crystal  space group  functional  average volume per atom [Å3/atom]
Ti3NiTe6  R-3  PET-OMat-S (machine-learned potential)  24